Computed values

| Compound | Symmetry | Theory | Result |
|---|---|---|---|
| triclinic CuO8W2Y | P-1, #2 | GW (G0W0 from r2SCAN) | renormalisation factor Z at the valence-band maximum 0.64; renormalisation factor Z at the conduction-band minimum 0.76 |
| RuBr<sub>4</sub>F<sub>6</sub> | P2<sub>1</sub>/c | r2SCAN+rVV10 | 4d orbital population per Ru atom (occupied states) 5.2; DOS-weighted average of E − E<sub>VBM</sub> over occupied Ru 4d states -5.10 eV; 4p orbital population per Br atom (occupied states) 4.7; DOS-weighted average of E − E<sub>VBM</sub> over occupied Br 4p states -2.49 eV; 2p orbital population per F atom (occupied states) 5.5; DOS-weighted average of E − E<sub>VBM</sub> over occupied F 2p states -3.93 eV |
| C<sub>6</sub>H<sub>10</sub>Cl<sub>2</sub>Cu<sub>2</sub>N<sub>2</sub>O<sub>2</sub> | C2/c | r2SCAN+rVV10 | effective mass of holes in the [10−1] direction 2.1 m₀; hole effective mass along b 20 m₀; hole eff. mass (23° from ab-plane normal) 22 m₀ |
| AcZnSnH | P3m1 | r2SCAN shifted to the HSE06 gap | ordinary index n<sub>o</sub> at 589 nm (E ⊥ c) 5.09; RI at 589 nm (along c) 3.87 |